Calculated properties

r²SCAN molecular dynamics predicts that the recoil ejection of N from the surface of GaN(10-10) surface without adsorbates (single trajectory, N bonded to 4 Ga atoms of the slab and 0.91 Å lower than the highest atom, given 9.16 eV of kinetic energy along the outward normal, 0.99 nm² supercell, T = 0 K) has an outward z-displacement of N at time 55.15 fs of 3.51 Å, an outward z-displacement of N at time 74.76 fs of 4.04 Å and an outward z-displacement of N at time 97.22 fs of 4.53 Å.
RPBE at r²SCAN's lattice gives B on Ge's site next to Sb on Si's site in zinc-blende SiGe (F-43m) (an ordered alloy, charge 0, C3v symmetry, local vibrational mode: the 2nd highest of 3) a harmonic vibrational frequency (64-site supercell, single k-point) of 507 cm⁻¹.
HSE06 hybrid DFT predicts that germanium-site yttrium next to oxygen-site fluorine (Y_Ge–F_O) in hexagonal GeO₂ (charge -1, spin 1/2, about C1 symmetry, nucleus: O with 2 Ge at 1.73 to 1.78 Å, 1.78 Å from the atom with the most spin) (remark: this charge is never the stable one) has an isotropic hyperfine interaction with the oxygen-17 nucleus of -60.1 MHz, an anisotropic ¹⁷O hyperfine coupling constant b (A∥ = a + 2b) of -8.26 MHz, an e²qQ/h for ¹⁷O of -7.59 MHz, a η of 0.49, a N↑ − N↓ in the atom's Voronoi cell of 0.052 electrons and a s-orbital spin population in the atom's PAW sphere of 0.007 electrons.
rev-vdW-DF2 gives O atom adsorbed on Ir(211) at an O precoverage of 5.5 nm⁻² (1.82 nm² of surface per periodic cell) (remark: the search may have missed a lower arrangement of the layer) a Bader net charge Q_ads of -0.68 e, a change in work function due to adsorption of 0.14 eV and a highest harmonic wavenumber of the adsorbate of 593 cm⁻¹.
r²SCAN with HSE06 band edges gives aluminum-site niobium (Nb_Al) in ordered AlSb₀.₁₂₅As₀.₈₇₅ (F-43m) (ordered alloy, 16e site, CN = 4 (As), mean bond 2.48 Å) (remark: less sure for a partly filled d or f shell) a (1+/0) thermodynamic transition level above the valence band edge of 0.49 eV and a (1+/0) thermodynamic transition level below the conduction band edge of 1.17 eV.
r²SCAN+rVV10 gives monoclinic (P21/c) ZrO₂ with Al on 3.12% of cation sites and Cl on 1.56% of anion sites (σ = 0, single SQS configuration, Zr₃₁AlO₆₃Cl) (remark: not checked against measurements) a mean electronic dielectric constant of 4.85.
r2SCAN meta-GGA predicts that Fe migration by the interstitial mechanism in NbB2 (P6/mmm) has a m_Fe, lowest-energy state of 0 μ_B, a relaxation volume in the lowest-energy state of 16.6 Å3 and a shortest Fe-B distance in the lowest-energy state of 1.91 Å.
harmonic transition-state theory on RPBE//rev-vdW-DF2 gives the reaction CH3CH2I* → CH3CHI* + H* on Mo(110) precovered with 2.7 CH2CHCH2 per nm² (1.12 nm² cell) (remark: the barrier may be too high, as the path starts above the reactants' lowest state; may be too fast, as any rise to the separated fragments isn't counted; a reactant or product has no intact minimum; further bonds break past the saddle) a log10 k_f(200 °C) in s⁻¹ of 0.4, a log10 k_f(300 °C) in s⁻¹ of 2.5 and a log10 k_f(400 °C) in s⁻¹ of 3.9.
PBEsol on r²SCAN geometries predicts that Ge-for-W substitution in amorphous Ru₄₆W₂₈N₂₆ (sample mean, one value per site) (remark: not checked against measurements; a learned potential made the glass; only 2 sites gave a value) has a substitutional formation energy referenced to bulk Ge and bulk W of 1.32 eV.
HSE06 hybrid DFT predicts that Ba on Hf's site next to Nb on Hf's site in monoclinic HfO2 (P21/c) (charge -2, spin 1/2, about C1 symmetry, nucleus: Nb with 7 O at 1.92 to 2.38 Å, part of the defect and with the most spin) (remark: not checked against measurements) has a ⁹³Nb quadrupolar coupling constant (C_Q) of -104 MHz and a η of 0.54.
ωB97M-V/SMD//B3LYP-D4 gives the cleavage of the Si–O bond by aqueous F⁻ in the SiF₃-OSi(OH)₃ cluster model of SiO₂ (plus 4 explicit H2O, etchant conc. 1 M, proceeding associatively) (remark: this method missed its lab check) a relative electronic energy of the pre-reactive complex (separated reactants set to zero) of -69.3 kJ/mol, an electronic energy of TS1 (Si–F bond formation) relative to the isolated reactants of -72.6 kJ/mol, an electronic energy of adduct IM1 with respect to the separated reactants of -124.7 kJ/mol, a ΔE_el(TS2, Si–O formation) vs. separated reactants of -106.0 kJ/mol, an E_elec rel. to isolated reactants (2nd intermediate, adduct) of -130.3 kJ/mol and an electronic energy change from the separate reactants to transition state 3 (2 hydrogen transfers) of -86.9 kJ/mol.
r²SCAN on HSE06 geometries predicts that Be on Si's site in diamond cubic Si (Fd-3m) (charge -1, spin 1/2, about Cs symmetry, nucleus: Si with 4 Si at 2.36 to 2.37 Å, 3.91 Å from the atom with the most spin, mean of 2 alike) (remark: probably depends on the cell's size) has a N↑ − N↓ in the atom's Voronoi cell of 0.024 electrons.
r²SCAN+rVV10 gives SiF₄ on an otherwise clean Ta(110) surface (associative (non-dissociative) adsorption at 0.81 nm⁻²) (remark: this method missed its lab check; at best metastable, as a reacted form is lower in r2SCAN+rVV10) an adsorption energy (negative if bound) of -0.98 eV.
HSE06 hybrid DFT gives oxygen on the nitrogen site next to silicon-site boron (O_N–B_Si) in sinoite (Si₂N₂O) (lowest-energy structure taken separately for each charge) (remark: the pair may not be bound; it may have changed its form; not checked against measurements) a CTL (0/-2) referenced to the valence band edge, -2% in-plane biaxial strain on (001) of 5.938 eV.
PBEsol (partly with r²SCAN force constants) + T-matrix and Boltzmann transport gives the nitrogen interstitial (Nᵢ) in wurtzite BeO (defects of charge -1 at 1×10²⁰ cm⁻³, no scattering by free electrons or holes, mean over crystal directions) (remark: the same calculation in r2SCAN missed its lab check on dopants that give free carriers; the defect's scattering is probably a little low) a lattice thermal conductivity at 300 K with a boundary scattering length of 20 nm of 41.6 W/(m K), a lattice thermal conductivity at 300 K with a boundary scattering length of 100 nm of 83.5 W/(m K) and a lattice thermal conductivity at 300 K with a boundary scattering length of 1000 nm of 127 W/(m K).
r²SCAN+rVV10 gives the ligand transfer F* + GeCl4 → Cl* + GeFCl3, which hands Cl to a top Si atom (originally bonded to 3 N and 1 F) on β-phase Si₃N₄(0001) with surface densities of 6.0 nm⁻² for fluorine and 6.0 nm⁻² for NH (simulation cell with a 1.50 nm² cross-section parallel to the surface) a ΔZPE of activation from the adsorbed state of -0.02 eV, a ZPE(TS) − ZPE(separated reactants) of -0.01 eV, a zero-point energy correction to the pre-reaction adsorption energy of 0.01 eV and a zero-point energy correction to the reaction energy, from separated reactants to separated products of -0.01 eV.